Co1 Ni1 Pd2 [P6̄m2, No. 187], substitutional Fe impurity at the Ni site (Fe_{Ni}), 1 in every 9 substituted
functional: DFT (r2SCAN)
substitutional energy: -0.5 eV

Co1 Pt2 W1 [I4/mmm, No. 139], (100) surface, film thickness 3.8 Å
functional: DFT (r2SCAN)
surface energy σ: 2.3 J/m²

Sn3Si5C3Ge5 [Pm]
functional: DFT (r2SCAN)
density of states within about 0.4 eV of the Fermi energy: 0.073 states/eV per atom

Bi2 Sn1 Zn1 [I4̄2d, No. 122], substitutional Pb impurity at the Sn site (Pb_{Sn}), 1 in every 8 substituted
functional: r2SCAN+rVV10
density of states within about 0.4 eV of the Fermi energy: 0.122 states/eV per atom

Au3 Sb1 Sn2, (110)-oriented slab, ca. 13 Å thick, in the ordered crystal's own setting, outermost Sn sites occupied by Si
functional: DFT (PBEsol)
average distance from each atom to its closest neighbor: 2.577 Å
out-of-plane distance between the outermost atoms: 11.03 Å
nearest-neighbour distance from a substitution site to the rest of the slab: 2.415 Å

Ge2 Hf1 Ni2 [I4/mmm, No. 139], (100) surface, film thickness 5.7 Å
functional: hybrid DFT (HSE06)
electron work function: 4.6 eV

Ga1 O1 Sc3 [Pm3̄m, No. 221]
functional: DFT (r2SCAN)
a-axis length: 4.337 Å

F6 Fe1 Li1 Tl2 [Fm3̄m, No. 225], neutral F vacancy (V_{F}), 40 atoms per supercell
functional: DFT (r2SCAN)
remark: doubtful: the run may have ended in a false, metastable or unconverged electronic or spin state
mean outward relaxation of the nearest neighbours around the defect: 0.200 Å
displacement d_max of the most displaced host atom: 0.205 Å

O4 Sr2 Tc1 [I4/mmm, No. 139]
functional: DFT (r2SCAN)
density of states within about 0.2 eV of the Fermi energy: 0.308 states/eV per atom

Er1 F1 S1 [P4/nmm, No. 129]
functional: v2-sregTM
remark: not the ground state
magnetic moment per atom: 1.0 μB per atom

Cs1 H1 Na1 P1 [P3m1, No. 156], substitutional Mg impurity at the Na site (Mg_{Na}), 1 in every 9 substituted
functional: DFT (r2SCAN)
total spin moment ms of the cell: 1 Bohr magnetons

SnGe3 [Pmm2], (110) surface, 10.6 Å film, hydrogen-capped
functional: DFT (PBEsol)
E_vac − E_CBM: 3.7 eV